First-principles data

r2SCAN+rVV10 predicts that a TiSi2(010) (Cmcm)/orthorhombic Cd2GeAs4(001) junction (remark: this method failed a lab check: work of separation) has an interface separation energy of 1.68 J/m2.